- one H2 molecule on free-standing monolayer 1H-WS2 with one S vacancy in the upper face, in its physisorption well on the upper side: r2SCAN+rVV10 (remark: the molecule can also react with the sheet) H-H bond length in the molecule 0.745 Å, largest sheet-atom displacement 0.00 Å, total spin moment Ms 0.00 μB